Calculated properties

According to r2SCAN, the (10-1) surface of Sr5Si2N6 [C2/m] (remark: perhaps lowered by a distortion) has a surface energy per unit area of 0.86 J/m2.